Calculated properties

[AM05] GeSi2C2Sn in I-4m2: near-Fermi-level density of states (DOS, window half-width ≈ 0.4 eV) = 0.151 states/eV per atom